1. 4H-SiC [P63mc], substitutional Mn impurity at the Si site, 4H polytype, quasi-cubic (k) Si site, charge -2, 5 unpaired electrons: PBEsol Mn-C bond length (4 nearest C atoms) 2.02 Å, Mn–C bond-stretching force constant (4 nearest C neighbours) 8.2 eV/Å²
2. C [Fd-3m], interstitial Mn, charge +1: r2SCAN minimum manganese–carbon separation r_min 1.75 Å, d(Mn–C) for the 2nd–4th nearest C atoms 1.77 Å, 5th to 7th shortest Mn–C interatomic distance 1.91 Å, 8th to 10th shortest Mn–C interatomic distance 1.98 Å